## IGZO [P2/m], V(O)–N(O) center, Ga and Zn ordered in rows, charge 0, spin 1/2, on the O site with 2 Ga and 2 Zn at a mean 1.99 Å and the O site with 2 Ga and 2 Zn at a mean 2.03 Å, about C1 symmetry, nucleus: O with 2 Ga at 1.88 to 2.07 Å and 2 Zn at 2.02 to 2.04 Å, 2.07 Å from the atom with the most spin
r²SCAN on HSE06 geometries results
remark: this charge is never the stable one
CQ(¹⁷O): 1.85 MHz
net unpaired spin inside the atomic Voronoi polyhedron: 0.062 electrons

## OH-terminated amorphous SiO₂ (4.1 OH nm⁻²), C atom (in C6H16N, which has no bond to the surface; bonded to 3 H and C; one of 3 alike) of reacted NEt3 (turned into C6H16N (with H from the slab, with no bond to the surface)), coverage 0.69 per nm²
r²SCAN ΔSCF on r²SCAN+rVV10 geometries results
remark: its lab check passed, but had no case like this; one small patch, and a learned potential made the glass; the surface is metastable, as it has a lower form; other products may be lower
EB(C 1s) (adsorbate-free surface E_vac = 0, calibrated to one experimental line): 290.85 eV

## Mo substituting for one Rh atom in the first layer of the Rh(100) surface
RPBE on rescaled rev-vdW-DF2 geometries results
remark: the same calculation in rev-vdW-DF2 missed its lab check on pure metals
substitution energy of Mo for Rh relative to bulk Mo and bulk Rh: -0.17 eV
segregation energy E_seg with respect to the same type of site at a depth of 3.7 Å (negative if this site is favoured): 0.61 eV

## CuAu [P4/mmm], glide on (111) with slip vector 1/2[101̄]
PBEsol on r²SCAN geometries results
remark: not checked against measurements
γus (normal relaxation only): 302 mJ/m²
generalised stacking fault energy at complete slip, with relaxation restricted to the normal direction: 165 mJ/m²

## wurtzite CoO(0001) with 5.7 bridging OH per nm² (a model of cobalt's native oxide), inhibitor layer of acetylacetone (enol) (bound by Hacac + OH* → C5H7O2* + H2O), 1.40 nm² cell
HSE06-D3(BJ)//r²SCAN+rVV10 results
remark: r2SCAN+rVV10 missed its lab check on layers' densities and losses
number of molecules per unit area at saturation (until sites run out or further molecules gain over 0.9 eV less than the first): 2.8 molecules per nm²

## gas-phase protolysis Ni(acac)2 + HCl → Ni(acac)Cl + Hacac, Hacac: acetylacetone (enol), acac: acetylacetonate
PBE0-D3(BJ)//ωB97X-D3(BJ) results
remark: the same calculation in ωB97M-V missed its lab check on transition metals' reaction enthalpies; a ground state's spin is unsure
ΔHr(T = 298 K): 20.8 kJ mol⁻¹

## Mg/Ta co-substituted wurtzite AlN with cation-site fractions of 16.7% Mg and 8.33% Ta, (0001) film at 0% biaxial strain, one quasi-random Al36Mg8Ta4N48 cell
r2SCAN results
remark: not checked against measurements
√(C33^D/ρ): 8.91 km s⁻¹

## bixbyite indium(III) oxide, vanadium substitutional on In, on the In site with 6 O neighbours at a mean 2.19 Å, net spin 1 μB at charge +1 and 2 μB at charge 0
HSE06 results
remark: such energies were too low in their lab check
vertical photoionization energy for electron emission from charge state 0: 1.35 eV

## Si2Cl6 adsorbed on Si-terminated ZrSi2(021) (axes c < a < b)
detailed balance with unit sticking on optB88-vdW//rev-vdW-DF2 results
remark: the same calculation in rev-vdW-DF2 missed its lab check on binding energies
base-10 logarithm of the desorption rate constant in s⁻¹ at 200 °C: 10.3
base-10 logarithm of the desorption rate constant in s⁻¹ at 300 °C: 11.4
base-10 logarithm of the desorption rate constant in s⁻¹ at 400 °C: 12.1

## amorphous In-Ga-Zn-O (In:Ga:Zn = 5:1:3), O atom (neighbours Zn at 1.91 Å (which has 4 O), Zn at 1.99 Å (5 O), In at 2.13 Å (5 O), Zn at 2.35 Å (5 O)), defect-free, quenched sample 2, 1 eV broadening, energy scale calibrated to ZnO's measured peak
r²SCAN with a full core hole results
remark: not checked against measurements; a learned potential made the glass
peak photoabsorption cross section in the single-peaked O K-edge spectrum: 1.03 Mb

## scandium trialuminide [Pm3̄m], freestanding 1.18 nm (111) film, 5 atomic layers, with 3.5 Cl atoms/nm² adsorbed in an ordered layer on the top face, 300 K, current along [10-1]
PBEsol on rescaled r²SCAN geometries results
remark: not checked against measurements
ballistic conductance normalised to width: 4.46 G₀/nm
specific ballistic conductance Gb/A: 0.294 ×10¹⁵ S/m²
ballistic conductance per unit area relative to bulk: 0.509
electrical conductivity normalized to the bulk value for the same constant relaxation time: 0.217
ballistic conductance normalised by that of the bare film for the same transport direction: 0.841

## CH3F adsorbed on Al-terminated RuAl(100)
optB88-vdW//rev-vdW-DF2 results
remark: the same calculation in rev-vdW-DF2 missed its lab check on binding energies
adsorption Gibbs free energy ΔG_ads(T, p) at T = 200 °C and p = 10 Pa, harmonic approximation: 0.70 eV
adsorption Gibbs free energy ΔG_ads(T, p) at T = 300 °C and p = 10 Pa, harmonic approximation: 0.90 eV
adsorption Gibbs free energy ΔG_ads(T, p) at T = 400 °C and p = 10 Pa, harmonic approximation: 1.10 eV

## BaTiO₃ crystallized in a perovskite lattice, (110) film at +2% biaxial strain, space group Cm, pseudocubic axes a ≤ b
LDA results
remark: not checked against measurements; the cell is polar, so this may be a frozen ferroelectric's response
ionic contribution to the polarization based on formal charges: 24.9 μC/cm²

## the gas-phase reaction PdCl2(cod) → PdCl(cod) + Cl, cod: 1,5-cyclooctadiene
ωB97M(2)//PBE0-D3(BJ) results
remark: not checked against measurements
bond dissociation enthalpy at 298 K: 293.9 kJ mol⁻¹

## TiO₂:Al (rutile, 2 Al_Ti + 1 V_O in 16 f.u.), lowest arrangement found, (110) film at +2% biaxial strain, space group Cm, the ideal rutile cell's axes a ≤ b
PBEsol on r²SCAN+rVV10 geometries results
remark: this method missed its lab check; the rutile cell can't hold a distortion that may lower it; for one orientation of the dopants
optical dielectric constant ε_opt (E ∥ a): 6.19
ε∞ (E ∥ b): 6.19
high-frequency relative permittivity parallel to the c axis: 7.40

## HexSH adsorbed on bare Ru(0001), coverage 0.99 per nm², intact
vdW-DF2 results
remark: at best metastable, as a reacted form is lower in r2SCAN+rVV10
shortest bond from adsorbate S to surface Ru: 2.44 Å

## tungsten disilicide [I4/mmm], C11b structure, in hydrostatic tension
r2SCAN results
remark: past the first instability in r2SCAN
strain energy at 10% mean linear strain: 627.7 meV per atom
strain energy at 12% mean linear strain: 844.9 meV per atom
strain energy at 14% mean linear strain: 1068.1 meV per atom

## isolated Fe⁰–Ru⁰ atom pair, lowest electronic state found, head-on collision, by centre-of-mass energy
scalar-relativistic LDA results
remark: not checked against measurements
distance of closest approach at 1 eV: 1.490 Å
distance of closest approach at 3 eV: 1.444 Å
distance of closest approach at 10 eV: 1.342 Å
distance of closest approach at 30 eV: 1.198 Å
distance of closest approach at 100 eV: 0.996 Å
distance of closest approach at 300 eV: 0.796 Å

## amorphous In-Ga-Zn-O (In:Ga:Zn = 1:1:4), Zn atom (bonded to 4 O; 3.69 Å from the defect) at interstitial H (charge +1; as a hydroxyl; nearest metals Zn at 2.3 Å, Zn at 2.4 Å, Zn at 2.4 Å, Zn at 2.6 Å and Zn at 2.7 Å)
r2SCAN results
remark: not checked against measurements; a learned potential made the glass; includes a lasting rearrangement of the glass; without the cell's charged background, about 0.2 eV higher per unit of positive charge; with the core hole its sign may differ
initial-state Zn 1s core-level binding energy shift relative to the Zn average in the defect-free film: 0.01 eV
Zn 1s binding energy shift in the initial-state approximation, relative to the same atom without the defect: 0.13 eV

## SiC [P63mc], S on C's site at the Si core of the basal 30° Shockley partial, 4H polytype, Burgers vector 1/3⟨1-100⟩, line along ⟨11-20⟩, glide plane (0001), core structure: glide set, with its core atoms paired along the line, one defect per 12.3 Å of line
HSE06 on r²SCAN geometries results
remark: the same calculation in r2SCAN missed its lab check in Si
dislocation binding energy of the defect with charge +2, positive if attractive: 0.81 eV
dislocation binding energy of the defect with charge +1, positive if attractive: 1.00 eV
dislocation binding energy of the defect with charge 0, positive if attractive: 1.01 eV

## one phosphorus atom incorporated on the titanium sublattice of TiSi at 0.4 Å below the Si/Ti-terminated (210) face, axes b < c < a
RPBE on rescaled rev-vdW-DF2 geometries results
remark: the same calculation in rev-vdW-DF2 missed its lab check on pure metals
substitution energy E_sub with PH₃ gas minus 3/2 H₂ as the P reservoir and solid Ti as the Ti reservoir: 1.93 eV
segregation energy E_seg with respect to the same type of site at a depth of 5.1 Å (negative if this site is favoured): -1.66 eV

## bare (100) face of TiN, reaction [C4H10O3P]* + Ru(tmm)(CO)3 → [C4H10O3P]Ru(tmm)(CO)2* + CO (Ru(tmm)(CO)3 = tricarbonyl(trimethylenemethane)ruthenium) at a full inhibitor layer of butylphosphonic acid (bound by BuPO3H2 → PC4H10O3* + ½ H2; 5.6 per nm²), 1.78 nm² cell, gas at 10 Pa
transition-state theory on optB88-vdW//r²SCAN+rVV10 results
remark: not checked against measurements; from a constrained structure, not a true saddle; its electronic state is in doubt; the final products' energy is unknown; with estimated vibrations
log10 of the net turnover frequency in s⁻¹ at 150 °C, neglecting competing reactions: -107.8
log10 of the net turnover frequency in s⁻¹ at 250 °C, neglecting competing reactions: -87.7
log10 of the net turnover frequency in s⁻¹ at 350 °C, neglecting competing reactions: -74.0

## polar orthorhombic HfO₂ (S.G. 29, Pca21), 1.56% O site vacancies, uncompensated, (001) film at -2% biaxial strain, Hf32O63 cell, single domain, axis 1 the long one and 3 along the polarization as counted from fluorite
r²SCAN+rVV10 results
electronic (clamped-ion) part of the piezoelectric coefficient e33: 0.67 C/m2
internal-relaxation part of the piezoelectric stress coefficient e33: -1.63 C/m2
clamped-ion C33: 465 GPa

## amorphous TiO2 with 4.1 OH per nm², reaction Hf(OtBu)4 → Hf(OtBu)3* + OtBu* (Hf(OtBu)4 = tetrakis(tert-butoxo)hafnium), 1.46 nm² cell
ωB97M-V//r²SCAN+rVV10 results
remark: not checked against measurements; one patch of a glass that a learned potential made; the product is barely a minimum
reaction energy from the separated reactants to the adsorbed products: -2.14 eV

## Ca-doped polar orthorhombic HfO₂ (Pca2₁) with Ca on 3.12% of cation sites and charge-compensating vacancies on 1.56% of O sites, (001) film at +2% biaxial strain, one quasi-random Hf31CaO63 cell, lowest unconstrained path found for polarization reversal in 32 formula units
r2SCAN results
remark: not checked against measurements; the path passes a structure below both polar states; its saddle is one of uniform reversal
polarization reversal barrier: 11.0 meV per formula unit

## (0001) surface of β-Si₃N₄ with NH₂ and NH coverages of 6.0 and 6.0 nm⁻², surface N atom (bonded to H and Si, and to B of the adsorbate; donating an H bond to N; level with the adsorbate-free surface's top heavy atom) beside the adsorbed product of the step N-BCl2* + NH3 → N-BCl(NH2)* + HCl (earlier: BCl3 binds at N-H and loses Cl as HCl), coverage 0.67 per nm²
r²SCAN ΔSCF on r²SCAN+rVV10 geometries results
remark: its lab check passed, but had no case like this; the product may have lower forms
EB(N 1s) (adsorbate-free surface E_vac = 0, calibrated to one experimental line): 401.51 eV
binding energy offset of the nitrogen 1s photoemission peak from the substrate's own peak: 1.09 eV
N 1s BE shift from the substrate line (initial-state part only): 0.50 eV
final-state contribution to the N 1s core-level shift relative to the substrate peak: 0.59 eV

## cubic gallium phosphide, P vacancy, charge +3, no free-carrier scattering
PBEsol (partly with r²SCAN force constants) + T-matrix and Boltzmann transport results
remark: the same calculation in r2SCAN missed its lab check on dopants that give free carriers; the defect's scattering is probably a little low; a lower structure may have been missed; this charge state may not be the stable one
threshold defect concentration (10% decrease in lattice thermal conductivity κ_lat, 300 K): 9.8e+17 cm^-3
threshold defect concentration (50% decrease in lattice thermal conductivity κ_lat, 300 K): 1.7e+19 cm^-3

## adsorbed BF + adsorbed H → adsorbed HF + adsorbed B over Ir(111)
r²SCAN+rVV10//rev-vdW-DF2 results
remark: the same calculation in rev-vdW-DF2 missed its lab check; the saddle is only one stage's, and another may be higher; DFT didn't follow the whole path
barrier height from the separately adsorbed reactants: 2.35 eV

## monoclinic zirconium dioxide, V(O)–V(O) center, charge -1, spin 1/2, on the O site with 4 Zr at a mean 2.21 Å and the O site with 4 Zr at a mean 2.21 Å, about Ci symmetry, nucleus: Zr with 7 O at 2.03 to 2.29 Å, 3.93 Å from the atom with the most spin, mean of 2 alike
HSE06 results
net unpaired spin inside the atomic Voronoi polyhedron: 0.002 electrons
Nd↑ − Nd↓ in the atom's PAW sphere: 0.001 electrons

## Co(iPr-amd)2 adsorbed on Co/Si-terminated CoSi(100), iPr-amd: N,N'-diisopropylacetamidinate
detailed balance with unit sticking on rev-vdW-DF2 results
remark: this method missed its lab check on binding energies; close to its periodic image, so may depend on the cell's size
base-10 logarithm of the desorption rate constant in s⁻¹ at 200 °C: -22.7
base-10 logarithm of the desorption rate constant in s⁻¹ at 300 °C: -14.8
base-10 logarithm of the desorption rate constant in s⁻¹ at 400 °C: -9.3

## F atom transfer from adsorbed SiF₃CH₃ to the Si-terminated Mo₃Si(110) surface, leaving SiF₂CH₃*
harmonic transition-state theory on optB88-vdW//rev-vdW-DF2 results
remark: the same calculation in rev-vdW-DF2 missed its lab check on barriers
decadic logarithm of the forward rate coefficient in s⁻¹ at 200 °C: 2.2
decadic logarithm of the forward rate coefficient in s⁻¹ at 300 °C: 3.9
decadic logarithm of the forward rate coefficient in s⁻¹ at 400 °C: 5.1
log10 of the reverse rate constant in s⁻¹ at 300 °C, per site at unit coverages: 3.8
log10 γ at 300 °C, γ = reaction probability per gas-surface collision: -8.4

## zinc-blende indium phosphide, O(P)–Cd(In) center, charge 0, C3v symmetry, atom: the defect's O, with 3 In as neighbours
r2SCAN results
remark: the structure may be metastable in r2SCAN
on-site force constant along the stiffest axis (all other atoms fixed): 8.35 eV/Å²
on-site IFC (intermediate axis, other atoms fixed): 8.33 eV/Å²
self-force constant along the softest principal axis with the rest of the lattice frozen: 2.78 eV/Å²